bare Pt(111), Hf atom (in C6H18HfN3; bonded to 3 N, and to 3 Pt of the surface) of the adsorbed product of the step Hf(NMe2)4 → Hf(NMe2)3* + NMe2*, coverage 0.94 per nm² by r²SCAN on r²SCAN+rVV10 geometries (remark: the program warned about the relaxation's electronic state; the product may have lower forms) => net Bader charge of the hafnium atom in the ground state 2.22 e, Bader charge on Hf in the core-hole state, including the charge of the hole 2.11 e, Bader electrons gained by the adsorbate upon core-hole creation (overestimates the charge transfer) 0.87
uncovered Ni(100) surface, etch step CF4(g) → CF3 (on 3 Ni) + F (on 2 Ni) (CF4 breaking its C-F bond), 0.96 nm² slab cell by rev-vdW-DF2//r²SCAN+rVV10 (remark: not checked against measurements) => adsorption energy before reaction (negative if bound) -0.13 eV, reaction energy ΔE$_r$ from the isolated reactants to the product -0.57 eV
amorphous oxide of Ga and Zn in the atomic ratio 5:1, O atom (bonded to 3 Ga; 3.67 Å from the defect) at an O vacancy (charge +2; the missing O was bonded to 3 Ga; nearest metals Ga at 1.8 Å, Ga at 2.0 Å, Ga at 2.4 Å, Ga at 3.2 Å and Ga at 3.2 Å) by r2SCAN meta-GGA (remark: such values missed their lab check; a learned potential made the glass) => ¹⁷O C_Q 5.41 MHz, quadrupolar asymmetry 0.20
elementary step *CH$_2$CHCH$_2$ → *CH$_2$CHCH + *H on the Ni/Si-terminated (010) facet of NiSi in the cell setting with b < a < c by r²SCAN+rVV10//rev-vdW-DF2 (remark: not checked against measurements) => ΔE$_r$ (each adsorbed species calculated separately) 0.05 eV
(0001)-oriented wurtzite AlN between shorted (111)-oriented platinum electrodes, 8 cation planes thick, fcc Pt strained to fit the film, single domain, with 1/3 O added for each outermost cation at its top interface, polarized away from the top interface by r²SCAN+rVV10 (remark: not checked against measurements; an electrode reconstructed; an interface reacted; an electrode reconstructed in the reference capacitor; includes any change in the interface's reconstruction) => excess-oxygen formation energy at the initially stoichiometric interface (uncorrected, chemical potential set by O$_2$ at 0 K) -2.60 eV per O added
CH$_4$(ads) → CH$_3$(ads) + H(ads) over CH$_3$-precovered (8.6 per nm²) Al/Sc-terminated Al$_3$Sc(111), slab cell with a surface area of 1.16 nm² by r²SCAN+rVV10//rev-vdW-DF2 (remark: not checked against measurements) => ΔE$_r$ (each adsorbed species calculated separately) 0.83 eV
amorphous indium gallium zinc oxide with an atomic ratio of In:Ga:Zn = 2:1:3, Zn atom (bonded to 3 O and 1 H; to 4 O without the defect; 1.80 Å from the defect) at an O vacancy holding one H (charge -1; as H on metal; the missing O was bonded to 2 In and 1 Ga; nearest metals In at 1.9 Å, Ga at 1.9 Å, In at 2.4 Å, Zn at 2.6 Å and Zn at 3.3 Å) by LAK on r²SCAN geometries (remark: such values missed their lab check; a learned potential made the glass; it may ionize in a larger cell; metals trap two of the electrons, and in HSE06 such forms are almost never as stable as charge +1) => nuclear quadrupole coupling constant C_Q of ⁶⁷Zn 25.7 MHz
MoC in P-6m2, Pd on C's site, rich limits set by the pure elements or spontaneous vacancies, ignoring other compounds by optB86b-vdW on r²SCAN geometries (remark: not checked against measurements) => defect formation energy of dissolved Pd, Mo-rich chemical potentials, bulk Pd reference 6.34 eV, defect formation energy of dissolved Pd, C-rich chemical potentials, bulk Pd reference 6.79 eV
amorphous oxide of In and Zn in the atomic ratio 1:5, O atom (bonded to 4 Zn; 2.79 Å from the defect) at interstitial H (charge -1; as H on metal; nearest metals Zn at 1.7 Å, Zn at 1.8 Å, Zn at 2.2 Å, Zn at 2.7 Å and Zn at 2.7 Å) by HSE06 on r²SCAN geometries (remark: such values missed their lab check; a learned potential made the glass; usually not the lowest form at this charge) => ¹⁷O C_Q 1.48 MHz
SiH2Cl2 adsorbed on Si-terminated MnP-type RhSi(011) (axes b < a < c) precovered with 4.4 CH2CHCH2 per nm², 1.58 nm² cell by rev-vdW-DF2 (remark: this method missed its lab check on clean surfaces) => energy of adsorption (negative = exothermic) -0.37 eV
layered hexagonal (held flat) ZnO with Y on 12.5% of the cation sites and compensating vacancies on 6.25% of the cation sites, stress-free, one quasi-random Zn39Y6O48 cell by r²SCAN+rVV10 (remark: not checked against measurements) => lattice parameter a 3.451 Å, c-axis length 4.454 Å
inward migration of atomic chlorine at the (110) surface of rhodium, 1.6 Cl atoms/nm², from the most stable surface site to the most stable site 2.15–4.3 Å below the surface by rev-vdW-DF2 + harmonic transition-state theory (remark: not checked against measurements; a lower route may have been missed) => log₁₀[k(200 °C)/s⁻¹] -72.2, log₁₀[k(300 °C)/s⁻¹] -57.6, log₁₀[k(400 °C)/s⁻¹] -47.3
wurtzite AlN in P6$_3$mc, No. 186, calcium–boron complex ($\mathrm{Ca_{Al}}$–$\mathrm{B_{Al}}$), charge +1, spin 1, about C1 symmetry, nucleus: Al with 4 N at 1.84 to 1.92 Å, 1.88 Å from the atom with the most spin by HSE06 hybrid DFT (remark: the isotropic part lacks core polarization) => a$_{iso}$(²⁷Al) -26.0 MHz, axial part b of the aluminum-27 hyperfine interaction (A∥ = A$_{iso}$ + 2b) 1.08 MHz
(101) surface of α-cristobalite SiO$_2$ with 4.9 Q³ silanols/nm², band of the O-H stretch of hydrogen-bonded OH bonded to Ge (one mode per cell) at the reacting site after the step Ge-O-H* + HfCl4 → Ge-O-HfCl3* + HCl (earlier: GeCl4 binds at O-H and loses Cl as HCl, then H2O replaces the grafted group's Cl with OH, releasing HCl (three times)), 1.6 nm² per periodic cell by rev-vdW-DF2 (remark: not checked against measurements; the product may have lower forms) => out-of-plane IR intensity per cell 10 km/mol
amorphous In-Ga-Zn oxide (In:Ga:Zn = 1:2:1), Zn atom (neighbours O at 1.92, 1.93 and 2.06 Å; H at 1.65 Å; nearest metal Zn at 2.92 Å; 1.65 Å from the defect) at interstitial H (charge -1; as H on metal; nearest metals Zn at 1.6 Å, Ga at 1.8 Å, Ga at 2.6 Å, Ga at 3.2 Å and In at 3.2 Å) by r2SCAN meta-GGA (remark: not checked against measurements; a learned potential made the glass; usually not the lowest form at this charge; includes a lasting rearrangement of the glass; without the cell's charged background, about 0.2 eV higher per unit of positive charge; with the core hole its sign may differ) => initial-state ΔBE(Zn 1s) vs. the Zn mean in the defect-free film -0.06 eV, change in the atom's initial-state Zn 1s binding energy on introducing the defect 0.01 eV
aqueous [Nb(C6H4O2)(C6H5O2)(OH)2(H2O)], distorted octahedral, singlet, ligand bound by 3 phenolic O, protonated at phenolic O; ligand, in any protonation state: catecholate by ωB97M-V/SMD//B3LYP-D4 with no outer waters => highest occupied orbital eigenvalue ε$_H$ -8.078 eV, ε$_{LUMO}$ (orbital may be diffuse) 0.270 eV, continuum solvation energy -101.8 kJ/mol, dipole moment 7.54 D
diamond (C), vacancy–silicon complex ($\mathrm{V_{C}}$–$\mathrm{Si_{C}}$), total spin moment of 2 μB in the 0 charge state and 1 μB in the -1 charge state by HSE06 hybrid DFT (remark: such values missed their lab check) => photoluminescence linewidth at 0 K for recombination of a conduction-band electron with the defect in charge state 0 0.24 eV, PL band width W(0 K) for hole capture by the -1 state 0.14 eV
Cl-doped 2H-WSe$_2$ (P63/mmc) with 1.56% of Se sites substituted (5.0×10²⁰ cm⁻³), bulk layered material, ordered neutral dopants, lattice constants fixed at pristine r2SCAN+rVV10 values, SOC neglected by r²SCAN on r²SCAN+rVV10 geometries (remark: the same calculation in HSE06 missed its lab check) => optical effective mass of the conduction electrons 0.600 mₑ, Drude plasma frequency 1.08 eV
clean Ge(001)-(2×1) surface, reaction GeH3SiH3(g) → GeH2SiH3* + H* (dissociative adsorption) at neighbouring atoms of two dimers in one row (bare Ge and bare Ge), in-plane supercell area 2.56 nm² by HSE06-D3(BJ)//r²SCAN+rVV10 (remark: not checked against measurements) => adsorption energy before reaction (negative if bound) -0.78 eV, overall reaction energy, from the separated reactants to the product -1.75 eV
reaction MoO2(acac)2* + H* → MoO2(acac)* + Hacac* on Mo(110) precovered with 4.6 H per nm², 1.75 nm² cell, Hacac: acetylacetone (enol), acac: acetylacetonate by harmonic transition-state theory on optB88-vdW//rev-vdW-DF2 (remark: the same calculation in rev-vdW-DF2 missed its lab check on clean surfaces' barriers; an adsorbed state may be short-lived; the barrier may be too high, as the path starts above the reactants' lowest state; the barrier may be too low, as DFT didn't follow the whole path; a lower path may have been missed; only an estimate, as no saddle converged; may be too fast, as any rise to the separated fragments isn't counted) => lg(k$_f$/s⁻¹) at 200 °C, site-normalised, unit coverages -8.6, lg(k$_f$/s⁻¹) at 300 °C, site-normalised, unit coverages -4.6, lg(k$_f$/s⁻¹) at 400 °C, site-normalised, unit coverages -1.8
periodic (001) heterostructure of alternating SrTiO$_3$ and SrZrO$_3$ perovskite layers, period of 1 and 3 cation planes, no applied stress, Pc, pseudocubic lattice vectors with a ≤ b, single domain, 0 K, clamped cell by r²SCAN+rVV10 with PBEsol's Born charges and ε∞ (remark: not checked against measurements; the cell is polar, so this may be a frozen ferroelectric's response; omits the quantum motion that keeps real SrTiO3 non-polar) => directionally averaged static relative permittivity ε$_r$ 37.2, out-of-plane static relative permittivity 42.2, static relative permittivity along the a axis 34.7, zero-frequency dielectric constant for E ∥ b 34.7, static permittivity parallel to the c axis 42.2
Ti in P6$_3$/mmc, No. 194, open step edge parallel to [1-100] between (0001) terraces, stepped (11-29) face without reconstruction, monolayer steps, 6.5 Å terrace width, two alternating step edges averaged by DFT (PBEsol) => reduction in step energy per period due to relaxation 74 meV, number of missing neighbors within 3.41 Å per step period, in excess of those of the terraces 4, translational period parallel to the ledge 5.02 Å, ledge height 2.30 Å
NiGe in Pnma, No. 62, isostructural with MnP, axes chosen so that b < a < c, pulled parallel to [010], only the axial stress nonzero by RPBE (remark: not checked against measurements) => engineering tensile strain at peak stress 16.2 %
near-interface oxygen interstitial in a-Al$_2$O$_3$/ML-MoS$_2$, 0.4 Å into the monolayer MoS2 from interface 1, bonded to 1 S at charge 0, bonded to 2 Al + 1 H at charge -2 by HSE06+D3(BJ) (remark: one site in one model; the defect moves or rebonds away from this site; its depth differs with its charge; this method missed its lab check) => 17O isotropic hyperfine interaction at the main spin-bearing atom, charge state -1 -49.4 MHz
OH-terminated amorphous InGaZnO$_4$ (6.9 OH nm⁻²), band of the Ga-O stretch of OH bonded to Ga (2 modes per cell) at the reacting site after the step O-GaMe2* + H2O → O-GaMe(OH)* + CH4 (earlier: GaMe3 binds at O-H and loses Me as CH4), 1.2 nm² per periodic cell by r²SCAN+rVV10 (remark: one small patch, and a learned potential made the glass; the product may have lower forms) => average length of the bonds undergoing the stretching vibration 1.821 Å, Cartesian interatomic force constant along the bond 16.5 eV/Å²
Al-doped wurtzite CdS (P6₃mc) with Al on 2.78% of the Cd sites (5.5×10²⁰ cm⁻³), ordered neutral dopants, r2SCAN+rVV10 lattice parameters of the pristine host, spin-orbit coupling neglected by LAK on r²SCAN geometries (remark: not checked against measurements) => E$_F$ relative to the CB edge 0.875 eV
the reaction Ru(C6H6)(chd)* + O* → Ru(cyclo[CH2CHCHCHCHCH])(C6H6)* + OH* on Ru(0001), chd: 1,3-cyclohexadiene by harmonic transition-state theory on r²SCAN+rVV10//rev-vdW-DF2 (remark: the same calculation in rev-vdW-DF2 missed its lab check on barriers; an adsorbate's ring lies on the surface, and has nearly left its metal) => log10 of the backward rate constant in site⁻¹ s⁻¹ at 300 °C and unit coverages -24.1
a free-standing (110) film of 6 cation layers cut from rutile (P42/mnm) TiO2, 2×1 cell, bare, doped with 1 Si for Ti per 38 Å² cell, dopants in the middle layers by r²SCAN+rVV10 (remark: not checked against measurements; the k-mesh can miss a band edge) => ionization energy (IE) on the side with the higher vacuum energy 7.61 eV, ionisation potential referenced to the lower of the two faces' vacuum levels 7.44 eV, electron affinity of the surface with the higher vacuum level 5.44 eV, depth of the conduction band minimum below the lower of the two surface vacuum levels 5.27 eV, computed band gap E$_g$ (counting any surface states) 2.16 eV
4H-SiC in P63mc, Ga on Si's site next to Sc on Si's site, in its lowest form at each charge by DD-r²SCAN (remark: the pair may not be bound; its two charges lie on unlike sites or axes; not checked against measurements) => charge-state transition level (1-/2-) referenced to the VBM 1.42 eV, linear pressure coefficient of ε(-1/-2) − E$_{VBM}$ 8 meV/GPa, pressure dependence of the (-1/-2) level depth below E$_C$, d(E$_C$ − E$_T$)/dP -5 meV/GPa
fluorinated (111)-oriented slab of bixbyite In$_2$O$_3$ with 3.4 × 10¹⁴ fluorine atoms per cm², reaction In* + 3 F* + 2 PEt3(g) → In vacancy + InF3(PEt3)2(g) at a top In atom (originally bonded to 3 O and 3 F), 1.78 nm² slab cell by RPBE//r²SCAN+rVV10 (remark: not checked against measurements) => overall reaction energy per atom removed 1.95 eV
bare Cu$_2$O(111) surface, C atom (bonded to O and 2 C, and to O of the surface) of intact adsorbed hexafluoroacetylacetone (enol), surface coverage 0.81 nm⁻² by r²SCAN ΔSCF on r²SCAN+rVV10 geometries (remark: its lab check passed, but had no case like this; another termination may be more stable; the surface is metastable, as it has a lower form; includes a rearrangement of the slab; at best metastable, as a reacted form is lower; less sure, as electrons probably drifted into a level that the hole pulls down) => E$_B$(C 1s) (adsorbate-free surface E$_{vac}$ = 0, calibrated to one experimental line) 293.37 eV
amorphous Ga2O3, Ga atom (bonded to 4 O; to 5 O without the defect; 2.27 Å from the defect) at an O vacancy holding two H (charge +2; as one H on metal and a hydroxyl; the missing O was bonded to 3 Ga; nearest metals Ga at 1.9 Å, Ga at 2.3 Å, Ga at 2.5 Å, Ga at 2.7 Å and Ga at 2.9 Å) by LAK on r²SCAN geometries (remark: such values missed their lab check; a learned potential made the glass) => nuclear quadrupole coupling constant C_Q of ⁷¹Ga 24.1 MHz